compound; symmetry; system; functional; remark; result
fluorinated β-Ga2O3(010), with 11.6 F per nm²; -; ligand transfer F* + HBr → Br* + HF, which hands Br to a top Ga atom (originally bonded to 3 F and 2 O), 1.37 nm² cell; ωB97M-V//r²SCAN+rVV10; "not checked against measurements; the surface is metastable, as it has a lower form"; "E_ads before reaction (negative = bound) -0.66 eV; ΔE_r from isolated reactants to desorbed products -0.58 eV; E(adsorbed products) − E(separated reactants) -1.52 eV; desorption energy of the product molecule 0.94 eV"
SH⁻ + P(SH) fragmentation channel in DEA to gaseous P(SH)2; -; -; PBE0-D3(BJ)//ωB97X-D3(BJ); "not checked against measurements; a ground state's spin is unsure"; 0 K thermochemical threshold energy 0.61 eV
hexagonal gallium nitride; -; As-for-Ga substitution, charge +1, spin 1/2, about C3v symmetry, nucleus: N with 1 As at 1.91 Å and 3 Ga at 1.99 to 2.01 Å, 3.36 Å from the atom with the most spin, mean of 3 alike; DD-PBE0 on HSE06 geometries; this charge is never the stable one; "isotropic part of the nitrogen-14 hyperfine tensor 48.2 MHz; axial part b of the ¹⁴N hyperfine interaction (A∥ = a_iso + 2b) 5.36 MHz; ¹⁴N quadrupole coupling constant e²qQ/h 1.85 MHz; net unpaired spin inside the atomic Voronoi polyhedron 0.109 electrons"
β-silicon nitride; P6_3/m, no. 176; Si vacancy, charge state -4, free-carrier scattering neglected, defect concentration 1 × 10²⁰ cm⁻³; r²SCAN + T-matrix and Boltzmann transport; "this method missed its lab check on dopants that give free carriers; the defect's scattering is probably a little low; this method makes the pure crystal's conductivity far too high; a lower structure may have been missed; this charge state may not be the stable one"; "mean defect scattering rate of 2 THz phonons 1.2 ns⁻¹; mean defect scattering rate of 3 THz phonons 16 ns⁻¹; mean defect scattering rate of 4 THz phonons 23 ns⁻¹; mean defect scattering rate of 6 THz phonons 250 ns⁻¹; mean defect scattering rate of 8 THz phonons 240 ns⁻¹; mean defect scattering rate of 12 THz phonons 190 ns⁻¹"
amorphous InGaZnO4 of low density (5.24 g/cm³); -; "O atom (of a hydroxyl; neighbours Zn at 1.97 Å (which has 4 O), In at 2.12 Å (4 O), In at 2.49 Å (6 O); H at 0.975 Å; 0.97 Å from the defect) at interstitial H (charge +1; as a hydroxyl; nearest metals Zn at 2.4 Å, In at 2.6 Å, In at 2.9 Å, In at 3.1 Å and Ga at 3.2 Å)"; r²SCAN; "not checked against measurements; a learned potential made the glass; without the cell's charged background, about 0.2 eV higher per unit of positive charge; with the core hole its sign may differ"; "initial-state contribution to the O 1s binding energy shift from the average over O atoms in the defect-free film 1.38 eV; initial-state O 1s core-level binding energy shift relative to the same atom in the defect-free structure 1.99 eV"
α-cristobalite SiO2 (101) with silanol number α_OH = 4.9 nm⁻² (single silanols); -; adsorbed product of the step O-InMe2* + H2O → O-InMe(OH)* + CH4 (earlier: InMe3 binds at O-H and loses Me as CH4), areal coverage of 0.61 per square nanometer; r²SCAN on r²SCAN+rVV10 geometries; the product may have lower forms; vacuum-level shift upon adsorption (vs. the adsorbate-free surface) -0.55 eV
Si28B6P4O75 glass (a borophosphosilicate with Si, B and P in the atomic proportions 14:3:2); -; reaction B-O + H2 → B-H + H-O of one molecule with one B-O bond, for the bond that gave the lowest TS in the search; PBE0-D3(BJ) on r²SCAN+rVV10 geometries; "barely checked against measurements; the glass is a bond-switching model; probably about 0.2 eV too low, to judge by coupled cluster on molecules; the attacked bond doesn't fully break"; reaction barrier measured from the molecule's most stable state beside the bond 0.69 eV
dissociative attachment process e + CFBrI → Br⁻ + CFI in the gas phase; -; -; r²SCAN-D4//ωB97X-D3(BJ); not checked against measurements; 0 K thermochemical threshold energy -1.04 eV